DFT results

Crystal & Symmetry & System & Method & Nearest-neighbour Be–S distance, charge state 0 [angstrom] & off-center distance of the Be dopant, charge state 0 [angstrom] & Nearest-neighbour Be–S distance, charge state -2 [angstrom] & off-center distance of the Be dopant, charge state -2 [angstrom] \\
\hline
Ge4SeS3 & P-1 & Be on Ge's site, an ordered alloy, on the 2i site with 3 S neighbours at a mean 2.44 Å & r2SCAN+rVV10 & 2.02 & 0.96 & 2.11 & 0.47 \\